First-principles data

formula, system, theory, remark, result
polar orthorhombic (Pca21) Hf0.5Zr0.5O2 with N on 3.12% of the anion sites and F on 3.12% of the anion sites, "stress-free, one quasi-random Hf16Zr16O60N2F2 cell, single domain, axis 1 the long one and 3 along the polarization as counted from fluorite", r2SCAN, not checked against measurements, piezoelectric constant e33 -1.08 C/m²; piezoelectric constant e31 -1.76 C/m²; piezoelectric constant e32 -1.52 C/m²; piezoelectric constant e15 -0.30 C/m²; piezoelectric constant e24 0.61 C/m²
polar orthorhombic (Pca21) HfO2 with Ho on 6.25% of the cation sites and compensating vacancies on 1.56% of the O sites, "stress-free, one quasi-random Hf30Ho2O63 cell, single domain, axis 1 the long one and 3 along the polarization as counted from fluorite", PBEsol, not checked against measurements, piezoelectric constant e33 -1.27 C/m²; piezoelectric constant e31 -1.32 C/m²; piezoelectric constant e32 -1.34 C/m²; piezoelectric constant e15 -0.19 C/m²; piezoelectric constant e24 0.65 C/m²
polar orthorhombic (Pca21) Hf₀.₂₅Zr₀.₇₅O₂ with Ga on 12.5% of the cation sites and compensating vacancies on 3.12% of the O sites, "fully relaxed (zero stress), one Zr₂₁Hf₇Ga₄O₆₂ SQS realization, single ferroelectric domain, Voigt axes 1 ∥ long lattice vector and 3 ∥ P counted from fluorite", PBEsol, not checked against measurements; the polar phase is strongly distorted, piezoelectric constant e33 -1.46 C/m²; piezoelectric constant e31 -0.92 C/m²; piezoelectric constant e32 -1.92 C/m²; piezoelectric constant e15 -0.07 C/m²; piezoelectric constant e24 0.89 C/m²
polar orthorhombic (Pca21) HfO2 with N on 3.12% of the anion sites and H on 3.12% of the anion sites, "stress-free, Hf32O60N2H2 cell, single domain, axis 1 the long one and 3 along the polarization as counted from fluorite", r2SCAN, not checked against measurements, piezoelectric constant e33 -0.97 C/m²; piezoelectric constant e31 -1.66 C/m²; piezoelectric constant e32 -1.35 C/m²; piezoelectric constant e15 -0.29 C/m²; piezoelectric constant e24 0.55 C/m²
polar orthorhombic (Pca21) Hf0.5Zr0.5O2 with Al on 3.12% of the cation sites and H on 1.56% of the anion sites, "stress-free, one quasi-random Zr16Hf15AlO63H cell, single domain, axis 1 the long one and 3 along the polarization as counted from fluorite", LDA, not checked against measurements, piezoelectric constant e33 -1.75 C/m²; piezoelectric constant e31 -1.27 C/m²; piezoelectric constant e32 -1.54 C/m²; piezoelectric constant e15 -0.18 C/m²; piezoelectric constant e24 0.75 C/m²
polar orthorhombic (Pca21) Hf₀.₇₅Zr₀.₂₅O₂ with Al on 6.25% of the cation sites and compensating vacancies on 1.56% of the O sites, "fully relaxed (zero stress), one Hf₂₃Zr₇Al₂O₆₃ SQS realization, single ferroelectric domain, Voigt axes 1 ∥ long lattice vector and 3 ∥ P counted from fluorite", HSE06, not checked against measurements, piezoelectric constant e33 -1.18 C/m²; piezoelectric constant e31 -1.89 C/m²; piezoelectric constant e32 -1.42 C/m²; piezoelectric constant e15 -0.34 C/m²; piezoelectric constant e24 0.78 C/m²
polar orthorhombic (Pca21) Hf₀.₅Zr₀.₅O₂ with Ho on 18.8% of the cation sites and compensating vacancies on 4.69% of the O sites, "fully relaxed (zero stress), one Hf₁₃Zr₁₃Ho₆O₆₁ SQS realization, single ferroelectric domain, Voigt axes 1 ∥ long lattice vector and 3 ∥ P counted from fluorite", PBEsol, not checked against measurements; the polar phase is strongly distorted; a more distorted form of the stress-free polar phase is lower; functionals disagree widely, piezoelectric constant e33 -0.18 C/m²
polar orthorhombic (Pca21) Hf0.5Zr0.5O2 with Sc on 6.25% of the cation sites and Cl on 3.12% of the anion sites, "stress-free, one quasi-random Hf15Zr15Sc2O62Cl2 cell, single domain, axis 1 the long one and 3 along the polarization as counted from fluorite", r2SCAN+rVV10, not checked against measurements, piezoelectric constant e33 -1.69 C/m²; piezoelectric constant e31 -1.72 C/m²; piezoelectric constant e32 -1.72 C/m²; piezoelectric constant e15 -0.30 C/m²; piezoelectric constant e24 0.60 C/m²
wurtzite ZnS with Ca on 33.3% of the cation sites, "stress-free, one quasi-random Zn32Ca16S48 cell, single domain", LDA, not checked against measurements, "piezoelectric constant e33 0.99 C/m²; piezoelectric constant e31 -0.23 C/m²; piezoelectric constant e15 -0.25 C/m²; piezoelectric constant e31,f of a clamped film -0.63 C/m²"